Computed values

1. WMoS₂Se₂ (Pm), -1.5% biaxial strain parallel to (001): PBE+D3(BJ) longest Mo bond length in the first coordination shell 2.522 Å, lattice strain perpendicular to the (001) planes 0.571 %
2. W₃MoSe₈ (Imm2): PBE+D3(BJ) longest Mo bond length in the first coordination shell 2.534 Å
3. MoW₃S₈ (Imm2), -3% biaxial strain parallel to (010): PBE+D3(BJ) longest Mo bond length in the first coordination shell 2.386 Å, lattice strain perpendicular to the (010) planes 1.017 %
4. Ba2Sr2MoRuO8 (Amm2), +1% biaxial strain in the (001) plane: PBE longest Mo bond length in the first coordination shell 2.062 Å, lattice strain perpendicular to the (001) planes -0.667 %
5. MoAg (Cmmm): PBE longest Mo bond length in the first coordination shell 3.362 Å
6. WMoMnB₂ (Cmmm), -0.75% biaxial strain parallel to (001): PBEsol longest Mo bond length in the first coordination shell 2.325 Å, lattice strain perpendicular to the (001) planes 0.641 %
7. WMoIrAg (Pmm2), uniaxial [100] strain of -1.6%: LDA longest Mo bond length in the first coordination shell 2.818 Å, mean strain normal to the load axis 0.421 %
8. WMoN₂ (Imm2), uniaxial [100] strain of +1%: r2SCAN longest Mo bond length in the first coordination shell 2.216 Å, mean strain normal to the load axis -0.229 %
9. WMoTe4 (Pmma), +1% uniaxial strain along [001]: rVV10 longest Mo bond length in the first coordination shell 2.776 Å, mean strain normal to the load axis -0.220 %
10. Nb₃Mo₃AgAl (Pmm2), uniaxial [010] strain of +2.4%: r2SCAN longest Mo bond length in the first coordination shell 3.165 Å, mean strain normal to the load axis -0.583 %
11. WMo (Cmme), +1% biaxial strain parallel to (100): r2SCAN longest Mo bond length in the first coordination shell 2.753 Å, lattice strain perpendicular to the (100) planes -0.759 %
12. W3Mo2 (Fmmm), -2% biaxial strain in the (001) plane: PBEsol longest Mo bond length in the first coordination shell 2.736 Å, lattice strain perpendicular to the (001) planes 1.762 %
13. WMoGe₂Si₂ (Cm), -3% biaxial strain parallel to (010): PBE longest Mo bond length in the first coordination shell 2.702 Å, lattice strain perpendicular to the (010) planes 1.730 %
14. W2MoReSe8 (Pm), -1.2% uniaxial strain along [100]: PBE+D3(BJ) longest Mo bond length in the first coordination shell 2.801 Å, mean strain normal to the load axis 0.336 %
15. NbMo₂WSe₈ (Pmm2): r2SCAN+D3(BJ) longest Mo bond length in the first coordination shell 2.540 Å
16. TiMoCo₂Si₂ (Pmc2₁): PBEsol longest Mo bond length in the first coordination shell 2.854 Å
17. Mo₂Pt₄NiSi₅ (Pm), uniaxial [001] strain of -2%: r2SCAN longest Mo bond length in the first coordination shell 2.970 Å, mean strain normal to the load axis 0.724 %
18. WMo3S8 (Pmm2), +2.4% biaxial strain in the (001) plane: PBE+D3(BJ) longest Mo bond length in the first coordination shell 2.416 Å, lattice strain perpendicular to the (001) planes -0.648 %
19. TiMo₆ (Fmmm), -2.4% biaxial strain parallel to (010): PBEsol longest Mo bond length in the first coordination shell 2.744 Å, lattice strain perpendicular to the (010) planes 2.250 %
20. W₃MoTe₈ (Pmm2), +3% biaxial strain parallel to (010): rev-vdW-DF2 longest Mo bond length in the first coordination shell 2.756 Å, lattice strain perpendicular to the (010) planes -1.500 %
21. MoTa₂VO₈ (Cm), +0.5% biaxial strain parallel to (001): PBE longest Mo bond length in the first coordination shell 1.777 Å, lattice strain perpendicular to the (001) planes -0.456 %
22. TaMo5 (Cmmm): PBE longest Mo bond length in the first coordination shell 3.210 Å
23. MoGeSi (Cmcm), +1% biaxial strain parallel to (010): PBE longest Mo bond length in the first coordination shell 2.740 Å, lattice strain perpendicular to the (010) planes -0.401 %
24. TiMo₃S₄Se₄ (Pmm2), +3% biaxial strain parallel to (010): r2SCAN+rVV10 longest Mo bond length in the first coordination shell 2.544 Å, lattice strain perpendicular to the (010) planes -1.331 %
25. Mo₄SSeTe₆ (Pm), uniaxial [010] strain of -0.5%: r2SCAN+D3(BJ) longest Mo bond length in the first coordination shell 2.722 Å, mean strain normal to the load axis 0.096 %
26. NbMo (Cmm2), -1.5% biaxial strain parallel to (001): r2SCAN longest Mo bond length in the first coordination shell 3.224 Å, lattice strain perpendicular to the (001) planes 1.643 %
27. WMo₄S₁₀ (Cm), +1% biaxial strain parallel to (100): PBE+D3(BJ) longest Mo bond length in the first coordination shell 2.410 Å, lattice strain perpendicular to the (100) planes -0.513 %
28. NbW₂Mo (P2/m), +1% biaxial strain parallel to (001): r2SCAN longest Mo bond length in the first coordination shell 2.791 Å, lattice strain perpendicular to the (001) planes -0.898 %
29. NbMoAl4 (F222), at 5 GPa: PBE longest Mo bond length in the first coordination shell 2.849 Å, volumetric change -3.523 %
30. TiTa₃Mo₄ (Cmm2), +1% biaxial strain parallel to (010): r2SCAN longest Mo bond length in the first coordination shell 3.239 Å, lattice strain perpendicular to the (010) planes -1.264 %
31. W₂MoSi₆ (C222), uniaxial [001] strain of +1%: PBE longest Mo bond length in the first coordination shell 2.687 Å, mean strain normal to the load axis -0.270 %
32. Ta₂WMoP₄ (Pmm2), uniaxial [100] strain of +0.5%: r2SCAN longest Mo bond length in the first coordination shell 2.470 Å, mean strain normal to the load axis -0.131 %